a single sulfur adatom on bare TiN(111) ending in Ti was studied in RPBE (remark: not checked against measurements; the program warned about an electronic state; the slab's magnetism may be an artefact), where its adsorption energy relative to the free atom (negative = bound) equals -6.272 eV.
Within r²SCAN+rVV10, a single Ti adatom on Si(111), with one F on each top Si atom (remark: this method missed its lab check on metal adatoms; the adatom is metastable, as it's lower once it enters or rearranges the surface; an idealized termination) is found to have an adsorption energy relative to the free atom (negative = bound) of -2.709 eV.
Within RPBE, a single Au adatom on bare RuO2(110) (remark: the same calculation in r2SCAN+rVV10 missed its lab check on metal adatoms; the slab's magnetism may be an artefact) is found to have an adsorption energy relative to the free atom (negative = bound) of -1.146 eV.
a single B adatom on Pt(111) was studied in RPBE (remark: not checked against measurements), where its adsorption energy relative to the free atom (negative = bound) equals -6.339 eV.
Within HSE06+D3(BJ)//r²SCAN+rVV10, a single P adatom on bare GaN(10-10) (remark: not checked against measurements) is found to have an adsorption energy relative to the free atom (negative = bound) of -2.993 eV.
Within rev-vdW-DF2, S/wurtzite ZnO(10$\bar{1}$0) (single adatom, bare surface) (remark: not checked against measurements) is found to have an adsorption energy relative to the free atom (negative = bound) of -2.543 eV.
a single Au adatom on Al(111) under 3% of biaxial compression was studied in DFT-PBEsol (remark: the same calculation in r2SCAN+rVV10 missed its lab check on metal adatoms), where its adsorption energy relative to the free atom (negative = bound) equals -3.561 eV.
Within RPBE, a single Pt atom adsorbed on W(100) (remark: the same calculation in r2SCAN+rVV10 missed its lab check on metal adatoms) is found to have an adsorption energy relative to the free atom (negative = bound) of -6.157 eV.